{"compound": "amorphous SiO2 film surface with an areal OH density of 4.1/nm²", "system": "reaction O-[C3H9Si]* + HfCp2Me2 → O-Hf(C5H5)2Me* + [C3H9Si]Me (HfCp2Me2 = bis(cyclopentadienyl)dimethylhafnium) at a full inhibitor layer of (dimethylamino)trimethylsilane (bound by SiMe3(NMe2) + H* → SiC3H9* + C2H7N; 2.8 per nm²), less one molecule per cell,, 1.45 nm² cell, gas at 10 Pa", "method": "transition-state theory on optB88-vdW//r2SCAN+rVV10", "remark": "not checked against measurements; an unconfirmed saddle; one patch of a glass that a learned potential made; the separated products may be too high; the slab has a lower form; with estimated vibrations", "log10 of the site-normalised net rate (s⁻¹) at 150 °C, parallel reactions not considered": -16.0, "log10 of the site-normalised net rate (s⁻¹) at 250 °C, parallel reactions not considered": -13.4, "log10 of the site-normalised net rate (s⁻¹) at 350 °C, parallel reactions not considered": -11.6}